{"compound": "tungsten molybdenum nitride (WMoN2)", "space_group": "No. 156", "system": "-1.6% biaxial strain in the (0001) plane", "method": "PBE", "calculated band-gap energy [eV]": 0.00}
{"compound": "SnGeSiN4", "space_group": "No. 6", "system": "+4.5% biaxial strain in the (100) plane", "method": "PBE", "distance from tin to the furthest atom in its first coordination sphere [angstrom]": 2.147, "εzz (z normal to the (100) plane) [%]": -4.102}
{"compound": "Zr3Ge3N8", "space_group": "No. 146", "method": "LDA", "me* [m0]": 1.46}
{"compound": "intermetallic Fe4Ni", "space_group": "No. 166", "method": "PBEsol", "D(E) averaged from about 0.2 eV below to about 0.2 eV above EF [states/eV per atom]": 1.046, "spin polarisation of the electronic states near the Fermi level [%]": -61.80, "largest local magnetic moment (spin contribution) [Bohr magnetons]": 2.638}
{"compound": "AlB2As3", "space_group": "No. 187", "method": "r2SCAN+D4", "V/N [Å³ per atom]": 18.2}
{"compound": "InGaPAs", "space_group": "No. 160", "system": "+1.5% uniaxial strain along [11-20]", "method": "HSE06@PBE", "calculated direct gap Eg,dir [eV]": 0.595}
{"compound": "ZrPtS2Se2", "system": "2D sheet, +4.5% uniaxial strain along a shortest lattice vector, other dimensions held", "method": "r2SCAN", "calculated direct gap Eg,dir [eV]": 1.271}
{"compound": "intermetallic MnFePdNi5", "space_group": "No. 38", "system": "+3% biaxial strain in the (001) plane, other dimensions held", "method": "PBE", "average distance from each atom to its closest neighbor [angstrom]": 2.535, "minimum first-shell coordination distance d_min of Ni [angstrom]": 2.505, "distance from nickel to the furthest atom in its first coordination sphere [angstrom]": 2.706}
{"compound": "PbSi4CGe4", "space_group": "No. 8", "method": "PBEsol", "mass density [g/cm³]": 5.132, "average distance from each atom to its closest neighbor [angstrom]": 2.248, "cell parameter a [angstrom]": 12.93, "b-axis lattice constant [angstrom]": 3.784, "cell length c [angstrom]": 9.442, "β (conventional cell) [deg]": 119.3}
{"compound": "MoNi", "space_group": "P4/mmm", "method": "r2SCAN", "total magnetic moment per atom [μB/atom]": 0.15}
{"compound": "TaN", "space_group": "P63/mmc", "system": "-1.5% biaxial strain in the (0001) plane", "method": "optB88-vdW", "softest optical mode frequency at q = 0 (negative if unstable) [cm-1]": 147.4}
{"compound": "cristobalite-like GeSe2", "space_group": "No. 122", "method": "PBE", "V/N [Å³ per atom]": 29.4}
{"compound": "intermetallic NbCrPb", "space_group": "No. 189", "method": "MACE-MPA-0 (machine-learned potential)", "remark": "doubtful: it relaxed to a cell whose proportions differ from the given one's by over 8%", "formation energy from the elements [eV per atom]": 0.54}
{"compound": "GeSi13", "space_group": "No. 160", "method": "PBE", "cell parameter a [angstrom]": 3.880, "cell length c [angstrom]": 66.48, "mass density [g/cm³]": 2.515, "average distance from each atom to its closest neighbor [angstrom]": 2.369, "minimum first-shell coordination distance d_min of Si [angstrom]": 2.362, "distance from silicon to the furthest atom in its first coordination sphere [angstrom]": 2.423}
{"compound": "CuZnGe2O6", "space_group": "R3", "method": "PBE", "mass density [g/cm³]": 6.169, "average distance from each atom to its closest neighbor [angstrom]": 1.920, "cell parameter a [angstrom]": 5.089, "cell length c [angstrom]": 13.33, "mean bond length between the Ge site and its 6 nearest neighbours [angstrom]": 1.953}
{"compound": "CuY3S3TeSe", "space_group": "No. 174", "method": "PET-OMAD-S (machine-learned potential)", "formation energy from the elements [eV per atom]": -1.21}
{"compound": "indium aluminum selenide (InAlSe3)", "space_group": "No. 167", "method": "MACE-MPA-0 (machine-learned potential)", "Hill shear modulus [GPa]": 11.95, "VRH Young's modulus [GPa]": 33.29, "C11 [GPa]": 86.64, "C12 [GPa]": 73.31, "C13 [GPa]": 27.38, "C33 [GPa]": 63.41}
{"compound": "HfZrSi2O8", "space_group": "No. 119", "method": "PBE", "formation energy from the elements [eV per atom]": -3.18}
{"compound": "HfZrTiSiO8", "space_group": "No. 119", "system": "+1.6% biaxial strain in the (001) plane", "method": "PBE", "cell parameter a [angstrom]": 6.852, "cell length c [angstrom]": 6.152, "mass density [g/cm³]": 5.447, "average distance from each atom to its closest neighbor [angstrom]": 1.805, "minimum first-shell coordination distance d_min of Ti [angstrom]": 1.807, "distance from titanium to the furthest atom in its first coordination sphere [angstrom]": 1.807}
{"compound": "titanium tungsten germanide (Ti2WGe6)", "space_group": "No. 21", "system": "+1.5% biaxial strain in the (001) plane", "method": "PBEsol", "calculated band-gap energy [eV]": 0.00}
{"compound": "spinel-type Li2MoO4", "method": "HSE06@PBE", "calculated band-gap energy [eV]": 5.80}
{"compound": "sodium chromium oxide (NaCrO2)", "space_group": "No. 12", "system": "at 8 GPa", "method": "RPBE", "total magnetic moment per atom [μB/atom]": 0.00}
{"compound": "intermetallic AuInSn2", "space_group": "No. 164", "method": "PBE", "calculated band-gap energy [eV]": 0.00}
{"compound": "magnesium copper oxide (MgCu3O4)", "space_group": "No. 38", "method": "revPBE", "D(E) averaged from about 0.2 eV below to about 0.2 eV above EF [states/eV per atom]": 0.995, "largest local magnetic moment (spin contribution) [Bohr magnetons]": 0.000}
{"compound": "intermetallic Th2Co17", "space_group": "No. 166", "system": "+1.5% uniaxial strain along [11-20]", "method": "PBEsol", "V/N [Å³ per atom]": 12.4}
{"compound": "WCrP2I2", "space_group": "No. 187", "method": "rev-vdW-DF2", "formation energy from the elements [eV per atom]": 0.22}
{"compound": "SiSn", "space_group": "No. 160", "system": "-2% biaxial strain in the (0001) plane", "method": "PET-OMat-S (machine-learned potential)", "V/N [Å³ per atom]": 27.1}
{"compound": "YFeO3", "space_group": "R-3c", "method": "AM05", "D(E) averaged from about 0.2 eV below to about 0.2 eV above EF [states/eV per atom]": 0.653, "spin polarisation of the electronic states near the Fermi level [%]": -65.55, "largest local magnetic moment (spin contribution) [Bohr magnetons]": 2.288}
{"compound": "SiCO4", "space_group": "No. 4", "method": "PBE", "V/N [Å³ per atom]": 11.0}
{"compound": "Zr2Nb3C2N3", "space_group": "No. 160", "system": "+2% biaxial strain in the (11-20) plane", "method": "r2SCAN", "V/N [Å³ per atom]": 11.9}
{"compound": "intermetallic Pt2NiAg2Cu7", "space_group": "No. 25", "method": "r2SCAN+rVV10", "V/N [Å³ per atom]": 12.9}
{"compound": "magnesium cadmium zinc sulfide (MgCd2ZnS4)", "space_group": "No. 8", "method": "vdW-DF-C09", "me* [m0]": 0.17}